Computed values

Crystal; Symmetry; Functional; Result
Cd7ZnSe8S8; R3; r2SCAN; ΔEf -0.46 eV atom⁻¹
O8PbZr3; No. 121; HSE06; calculated E_gap 3.59 eV
BiInS2; P21/m; r2SCAN+rVV10; ΔEf -0.56 eV atom⁻¹
LiVF6; P21; r2SCAN+U+rVV10; ΔEf -2.88 eV atom⁻¹